Computed values

* TlSe-type TlInS₂, temperature: 600, bands: hse06, carriers: electrons, doping: 19: AMSET without the carriers' screening of phonons (r2SCAN's bands fitted to HSE06's, with spin-orbit coupling) mobility of electrons at 600 K by AMSET 11 cm²/(V s), mobility of electrons at 600 K by AMSET along the second-best axis 7 cm²/(V s), share of polar phonons in the pure crystal's scattering of electrons at 600 K 97 %, rate at which polar phonons scatter electrons in the pure crystal at 600 K 389.1 per ps, mobility with 10¹⁹ electrons per cm³ at 600 K by AMSET 11 cm²/(V s), conductivity with 10¹⁹ electrons per cm³ at 600 K by AMSET 17 S/cm
* MnCoRuSb (F-43m): DFT (r2SCAN) volume 14.3 Å³/atom
* Mn₄Fe₃ (P6/mmm), double counting: fixed, bands: r2scan, kelvin: 600: r2SCAN+DMFT at 600 K with a fixed double counting resistivity's change with a tenth of the assumed scattering rate 6 %, paramagnet's power factor at 600 K by DMFT 0.5 μW/(cm K²), paramagnet's electronic thermal conductivity at 600 K by DMFT 13.5 W/(m K)
* Ag₂GeTe₂Se (Cmc2₁): hybrid DFT (HSE06) calculated band gap 0.59 eV
* ZnMn2WN4 (I-42m): hybrid DFT (HSE06) calculated least direct gap 2.71 eV, density 6.79 g/cm³, energy above competing phases -53 meV/atom
* Si₇P₈ (C2/m): hybrid DFT (HSE06) formation energy -0.14 eV/atom
* PtZnSn (F4̄3m): r2SCAN, from the optical spectrum plasma energy of the free electrons 8.10 eV
* Ca₂Cu₃O₅ (Cmmm): r2SCAN+U free path beyond which half of the heat is carried at 300 K by the Boltzmann equation in r2SCAN+U 8.6 nm, share of the heat-carrying phonons' scattering that is by four-phonon collisions at 300 K by the Boltzmann equation in r2SCAN+U 15.4 %, share of the lattice thermal conductivity in r2SCAN+U at 300 K that is left in grains of 50 nm 77 %